DFT results

Compound	Space group	System	Theory	Remark	Result
PdPtSi$_2$(010) surface	Pmc2$_1$	18.3 Å film	MACE-MPA-0 (machine-learned potential)	-	surface energy 1.75 J m-2
TaNb3V2C6	C2/m	(100) surface, 4.6 Å film	DFT (PBEsol)	-	surface energy 3.38 J m-2
WHf$_4$C$_5$	R$\bar{3}$m	Ta substituting for Hf (site 1 of 2), 1 in 12	DFT (r2SCAN)	-	DOS within ~0.4 eV of E$_F$ 0.168 states/eV per atom
W$_4$S$_7$Te	P3m1	neutral vacancy on the W sublattice (site 3 of 4), 36-atom cell, from the pure elements	DFT-LDA	doubtful: it includes the strain energy of another functional's geometry	energy of formation 6.46 eV
Ti2Ni2SnSi	Pmn21	-	revPBE	doubtful: it includes the strain energy of another functional's geometry	enthalpy of formation -0.53 eV/atom
Al$_2$InP$_3$(11$\bar{2}$0) surface	P3m1	5.9 Å film	PBE+D3	-	calculated E$_{gap}$ 0.56 eV
CaN$_2$(100) surface	I4/mmm	8.9 Å film	PBE+D4	-	DOS within ~0.2 eV of E$_F$ 0.562 states/eV per atom
orthorhombic CoTe$_2$	-	-	DFT (PBE)	-	DOS within ~0.4 eV of E$_F$ 0.735 states/eV per atom; spin polarization near the Fermi level 0.26 %; highest spin magnetic moment among all atomic sites 0.249 μ_B
SnGeS$_2$	Pmc2$_1$	two-dimensional crystal, 1 layer	DFT (PBEsol)	doubtful	electron affinity 3.72 eV
Ge$_{15}$Si	P3m1	neutral vacancy on the Ge sublattice (site 10 of 15), 48-atom cell, Si-rich	DFT (PBEsol)	-	energy of formation 2.14 eV
CoMnVTi	P4mm	-	PET-OMat-S (machine-learned potential)	-	incompressibility 185 GPa
α-AlLiO$_2$	R$\bar{3}$m	neutral H interstitial, 28-atom cell	DFT (PBEsol)	-	maximum host-atom displacement Δr$_{max}$ 0.134 Å
Sn$_2$Ge$_4$Te$_3$Se$_3$	Cm	-	SevenNet-l3i5 (machine-learned potential)	-	S-wave velocity of the polycrystalline material 1.467 km s⁻¹; Debye temperature Θ$_D$ from the average sound velocity 161.2 K
1T-TiSSe	P3m1	sheet, 4 layers	DFT-LDA	-	DOS within ~0.2 eV of E$_F$ 0.263 states/eV per atom
parascandolaite (MgKF$_3$)	-	Hg substituting for K, 1 in 7	HSE06@PBE	-	calculated maximum gap around the Fermi energy 4.651 eV; calculated energy gap between occupied and unoccupied states 1.328 eV; net spin magnetic moment per cell 1 μ_B; highest spin magnetic moment among all atomic sites 0.437 μ_B
YSc2N3	Immm	(001) surface, 9.8 Å film	DFT (PBEsol)	doubtful: the gap is so narrow that the bands may be crossed or inverted	calculated minimum direct energy gap 0.279 eV
MnV$_3$Ta$_2$	R$\bar{3}$m	neutral Mn-on-Ta antisite, 24-atom cell	DFT (PBEsol)	-	mean outward displacement of first-shell atoms from the defect site -0.015 Å; maximum host-atom displacement Δr$_{max}$ 0.025 Å
Cs$_4$I$_3$Br	Im$\bar{3}$m	-	DFT (PBE)	-	directionally averaged hole effective mass (harmonic mean) 0.996 mₑ; polycrystalline shear modulus in the Voigt-Reuss-Hill approximation 5.70 GPa; Young's modulus E in the Hill approximation 14.44 GPa; maximum zone-centre vibrational frequency of the computational cell 63.45 cm⁻¹; enthalpy of mixing ΔH$_{mix}$ from the Pm$\bar{3}$m end members CsBr and CsI 8.750 meV per atom; Poisson's ratio (Voigt–Reuss–Hill average) 0.267
VNbZnCdO$_7$	P1	-	DFT (r2SCAN)	doubtful: it includes the strain energy of another functional's geometry	enthalpy of formation -2.23 eV/atom
Nb$_2$LiKO$_6$	R3	-	DFT (PBEsol)	-	crystallographic density D$_x$ 4.405 g/cm³; average nearest-neighbor distance 1.979 Å; cell parameter a 5.539 Å; average distance between Nb and its 6 nearest neighbours 2.001 Å
In$_2$SeS	R3m	-	PBE+D3(BJ)	-	cell parameter a 3.960 Å; c-axis length 48.99 Å
CuPt-ordered GaInSb$_2$	-	neutral vacancy on the Sb sublattice (next to 1 Ga and 3 In), 28-atom cell	PBEsol+D3(BJ)	-	calculated energy gap between occupied and unoccupied states 0.000 eV
GaInTe$_2$(11$\bar{2}$0) surface	R$\bar{3}$m	6.3 Å film	DFT-LDA	-	surface energy 0.49 J m-2
antifluorite K$_2$Se	-	-	HSE06@PBE	-	calculated E$_{gap}$ 3.20 eV